First-principles data

Calculations on a (100) film of Ti2Pd2Ag (slab thickness of about 15 Å, indexed in the ordered cell, Pd atoms nearest the surface replaced with Cu) with r2SCAN yield a near-Fermi-level density of states (DOS, window half-width ≈ 0.2 eV) of 0.831 states/eV per atom, a spin polarization near E_F of 15.33 % and a largest local spin magnetic moment μ_spin of 1.344 Bohr magnetons.
Calculations on the (110) beta-RbCrCl3 surface (film 12.0 angstroms in thickness) with PBEsol (remark: not the ground state) yield an electron affinity χ of 2.9 eV.
With HSE06, we obtain for Ge23Se (P1) (middle pair) (remark: doubtful: it includes the strain energy of another functional's geometry) an energy change ΔE on forming the pair from isolated defects of -0.802 eV.
Calculations on the (100) Zr3Ta2C5 surface (C2/m) (film 9.3 angstroms in thickness) with r2SCAN+SOC yield a near-Fermi-level density of states (DOS, window half-width ≈ 0.2 eV) of 0.496 states/eV per atom.